{"formula": "AlTi2C", "sg": "P6_3/mmc, No. 194", "case": "interstitial gold diffusion", "xc": "r²SCAN", "magnetic moment of Au at the transition state [Bohr magnetons]": 0, "V_rel (saddle point) [Å^3]": 14.4, "minimum Au-Al distance at the transition state [Å]": 2.32, "minimum Au-Ti distance at the transition state [Å]": 2.62}